First-principles data

r²SCAN gives cubic Tl₂B₁₂H₁₂ [Fm3̄, No. 202] an energy separation between the two highest valence bands of 0.54 eV.
r²SCAN predicts that trigonal TbHoO₂(CN₂) [P3m1, No. 156] has an energy separation between the two highest valence bands of 0.00 eV.
r2SCAN+rVV10 predicts that GeS [I4/m] has an energy separation between the two highest valence bands of 0.13 eV.
r2SCAN+rVV10 gives orthorhombic NaGaSeS [I2₁2₁2₁, No. 24] an energy separation between the two highest valence bands of 0.47 eV.
r²SCAN gives NaNpTiO6 [P-31c] an energy separation between the two highest valence bands of 0.00 eV.
r²SCAN gives monoclinic La(SeH)₂Cl [P2₁/m, No. 11] an energy separation between the two highest valence bands of 0.39 eV.
r2SCAN+rVV10 predicts that tetragonal PaCl₄F [I4/m, No. 87] has an energy separation between the two highest valence bands of 0.15 eV.
r2SCAN+rVV10 gives cubic Na₆CdI₈ [Fm3̄m, No. 225] an energy separation between the two highest valence bands of 0.00 eV.
r2SCAN+rVV10 gives orthorhombic K₃InCl₄ [Cmmm, No. 65] an energy separation between the two highest valence bands of 1.81 eV.
r2SCAN+rVV10 predicts that tetragonal Ca₄PbPo₅ [I4/mmm, No. 139] has an energy separation between the two highest valence bands of 0.52 eV.
r²SCAN gives orthorhombic K₅GaO₄ [Pmmn, No. 59] an energy separation between the two highest valence bands of 0.00 eV.
r2SCAN+rVV10 gives orthorhombic Rb₂CuTaS₄ [Fddd, No. 70] an energy separation between the two highest valence bands of 0.00 eV.
r2SCAN+rVV10 predicts that trigonal RbKSeS [P3m1, No. 156] has an energy separation between the two highest valence bands of 0.00 eV.
r²SCAN gives trigonal Mg₄V₂O₉ [P3̄c1, No. 165] an energy separation between the two highest valence bands of 0.00 eV.
r²SCAN predicts that tetragonal Ba₂SrTi₂O₇ [I4/mmm, No. 139] has an energy separation between the two highest valence bands of 0.00 eV.
r²SCAN predicts that trigonal Na₃LaP₂ [P3̄m1, No. 164] has an energy separation between the two highest valence bands of 0.09 eV.